| formula | case | functional | remark | number of free electrons per dopant atom |
|---|---|---|---|---|
| cubic SrTiO3 (Pm-3m) with Y on 12.5% of the Sr sites (2.1×10²¹ cm⁻³) | periodic array of neutral dopants, at the undoped r2SCAN lattice, no spin-orbit coupling | TASK on r2SCAN geometries | not checked against measurements; forms that distort the whole host were lower | 1 |